DFT results

Within r²SCAN+rVV10, a free-standing (010) slab of antipolar orthorhombic (Pbca) HfO2 with 5 cation layers (indices defined for lattice constants 10.0, 5.2, 5.0 Å, nothing adsorbed) (remark: not checked against measurements; the k-mesh can miss a band edge) is found to have an ionization energy averaged over both surfaces of 8.32 eV, a depth of the conduction band minimum below the vacuum level, averaged over both faces of 4.30 eV and a computed bandgap (counting any surface states) of 4.02 eV.

a free-standing (101) film of 4 cation layers cut from polar orthorhombic (Pca21) Hf0.5Zr0.5O2 (polar axis c, Hf and Zr in alternate planes, 1×2 cell, with 1 × (O²⁻ added on the positive face and O²⁻ taken off on the negative face) per 74 Å² cell) was studied in HSE06 on r²SCAN+rVV10 geometries (remark: not checked against measurements; it may have no barrier to the lower form; only metastable; the k-mesh can miss a band edge), where its ionisation energy of the positively polarised face equals 6.98 eV, its VBM depth below the vacuum level of the negative polar face equals 6.78 eV, its electron affinity of the positive polar surface equals 2.25 eV, its electron affinity χ of the negatively poled surface equals 2.05 eV and its computed bandgap (counting any surface states) equals 4.73 eV.

a free-standing (101) film of 6 cation layers cut from polar orthorhombic (Pca21) ZrO2 (polar axis c, with 3 H2O taken up on each face and 1 × (H⁺ taken off on the positive face and H⁺ added on the negative face) per 37 Å² cell) was studied in r²SCAN+rVV10 (remark: the same calculation in HSE06 missed its lab check; sensitive to the arrangement of H; the k-mesh can miss a band edge), where its IP (bulk VBM, P⁺ surface) equals 6.72 eV and its ionisation energy I from bulk E_v at the surface with negative bound charge equals 5.47 eV.